Simulation summary

When CaZn2In [Pmma, orthorhombic] is calculated with DFT (r2SCAN), the real relative permittivity (n² − k²) at 633 nm is -11 and the ε_2 at 633 nm is 27.
We ran DFT (r2SCAN) on TbNiSn [Pnma, orthorhombic] and found that its real relative permittivity (n² − k²) at 633 nm is 1.8 and its ε_2 at 633 nm is 15.
When TaRu2P [Cmcm, orthorhombic] is calculated with DFT (r2SCAN), the real relative permittivity (n² − k²) at 633 nm is 5.9 and the ε_2 at 633 nm is 31.
When LaYB12 [Fm-3m, cubic] is calculated with DFT (r2SCAN), the real relative permittivity (n² − k²) at 633 nm is 2.3 and the ε_2 at 633 nm is 1.2.
When Nb6GaSn [Amm2, orthorhombic] is calculated with DFT (r2SCAN), the real relative permittivity (n² − k²) at 633 nm is -0.04 and the ε_2 at 633 nm is 26.
When Y2Ni7Zn3 [P2/m, monoclinic] is calculated with DFT (r2SCAN), the real relative permittivity (n² − k²) at 633 nm is -6.6 and the ε_2 at 633 nm is 20.
We ran DFT (r2SCAN) on Sr2PtZn3Ga4 [P-4m2, tetragonal] and found that its real relative permittivity (n² − k²) at 633 nm is -12 and its ε_2 at 633 nm is 14.
We ran DFT (r2SCAN) on ZrNbAlC [P63mc, hexagonal] and found that its real relative permittivity (n² − k²) at 633 nm is 5.8 and its ε_2 at 633 nm is 17.
When Pt8Ga2Sb [C2/m, monoclinic] is calculated with DFT (r2SCAN), the real relative permittivity (n² − k²) at 633 nm is -4.3 and the ε_2 at 633 nm is 20.
When Mg2ZrIn5 [I4/mmm, tetragonal] is calculated with DFT (r2SCAN), the real relative permittivity (n² − k²) at 633 nm is -12 and the ε_2 at 633 nm is 28.
When Ni9IrGa2 [P4/mmm, tetragonal] is calculated with DFT (r2SCAN), the real relative permittivity (n² − k²) at 633 nm is -13 and the ε_2 at 633 nm is 26.
We ran DFT (r2SCAN) on Nb2V3Ru [R-3m, rhombohedral] and found that its real relative permittivity (n² − k²) at 633 nm is 4.0 and its ε_2 at 633 nm is 42.